formula  space group  case  theory  remark  result
Pt3Te2  R32  (10-10) surface, 7.8 Å film  r2SCAN+SOC  -  density of states within about 0.2 eV of the Fermi energy 0.407 states/eV per atom
Nb2RuAl3  -  (10-10) film, about 13 Å thick (on the ordered crystal's own axes), with Si for the outermost Al  HSE  -  density of states within about 0.2 eV of the Fermi energy 0.454 states/eV per atom
Au1 Ba1 Sn1  -  thin film exposing the (100) face, about 10 Å thick (on the ordered crystal's own axes), with Sb for the outermost Sn  r²SCAN  -  density of states within about 0.2 eV of the Fermi energy 0.282 states/eV per atom
C4 Hf1 Nb5  C2/m, monoclinic  -  HSEsol  -  density of states within about 0.2 eV of the Fermi energy 0.290 states/eV per atom
Ce1 Ru1 Sn1  C2/m, monoclinic  (0 0 1) face, 19.2 Å film  r²SCAN  doubtful: the average over energy may be far from the value at the Fermi level itself, and can even change the other way  density of states within about 0.2 eV of the Fermi energy 0.868 states/eV per atom
Ni1 Ru2 Sc3  P4/mmm, tetragonal  -  WC  doubtful  density of states within about 0.2 eV of the Fermi energy 0.404 states/eV per atom
Ge1 Nb1 Pt1  P6̄m2, hexagonal  -  r²SCAN  -  density of states within about 0.2 eV of the Fermi energy 0.655 states/eV per atom; mean Fermi speed 3.915 10⁵ m/s
Zr3GaO  Cmcm  (100) surface, 3.5 Å film  HSE  -  density of states within about 0.2 eV of the Fermi energy 0.839 states/eV per atom
MgNi2In4  R-3m  (10-11) surface, 7.4 Å film  GGA-PBEsol  doubtful  density of states within about 0.2 eV of the Fermi energy 0.576 states/eV per atom
Ba3AuAg3  -  (100) film, about 11 Å thick (on the ordered crystal's own axes), with Cd for the outermost Ag  r²SCAN  -  density of states within about 0.2 eV of the Fermi energy 0.663 states/eV per atom
TiRh3  Pm-3m  (111) surface, 13.2 Å film  HSEsol  -  density of states within about 0.2 eV of the Fermi energy 0.641 states/eV per atom
Au1 Mg1 Sr2  -  thin film exposing the (110) face, about 8 Å thick (on the ordered crystal's own axes)  WC  doubtful  density of states within about 0.2 eV of the Fermi energy 0.903 states/eV per atom
Co1 Cu3 Ni1  I4mm, tetragonal  (1 1 0) face, 5.3 Å film  r²SCAN  -  density of states within about 0.2 eV of the Fermi energy 0.728 states/eV per atom; spin polarization P close to the Fermi level -57.08 %; largest local magnetic moment (spin contribution) 2.070 μ_B
Ti3Ru2Cu  P4/mmm  -  WC  -  density of states within about 0.2 eV of the Fermi energy 0.720 states/eV per atom
Ba1 Ni1 Sb1  P2₁3, cubic  (1 1 0) face, 9.7 Å film  HSE  -  density of states within about 0.2 eV of the Fermi energy 0.365 states/eV per atom
copper aluminium diselenide  R3m, rhombohedral  -  rMS-RPBEl  -  density of states within about 0.2 eV of the Fermi energy 0.063 states/eV per atom